DFT results

According to DFT (r2SCAN), neutral V_Pd (12-fold site) in CaLaPd5As2 in P4/mmm, tetragonal (36-atom supercell, referenced to the pure elements) has an E_f of 0.58 eV. At the r2SCAN+SOC level, the (101) surface of VWSn in I4/mmm, tetragonal (12.5 Å slab) shows a workfunction of 3.95 eV. At the DFT (r2SCAN) level, Cs2TaCl4I2 in I4/mmm, tetragonal shows a unit-cell parameter a of 7.858 Å, a lattice parameter c of 10.45 Å, a ρ of 4.334 g/cm3, a nearest-neighbor distance averaged over all atoms of 2.812 Å and an average nearest-neighbor distance for chlorine atoms of 2.406 Å. According to r2SCAN+D3(BJ)-ATM, the (010) surface of TaVWSi6 in Fmm2, orthorhombic (11.9 Å slab) (remark: doubtful: it includes the strain energy of another functional's geometry) has a surface formation energy of 2.46 J/m^2.